Al2Cu3Ag2(001) surface in C2/m, No. 12, 20.8 Å thick film; vdW-DF2; work function Φ: 4.58 eV
SrCd2, (110) film, about 11 Å thick; WC; work function Φ: 3.11 eV